trigonal Al1 H12 O12 Sb1 Zn2 (P-3, #147) was studied in r2SCAN+rVV10, where its electron effective mass equals 0.49 m_0.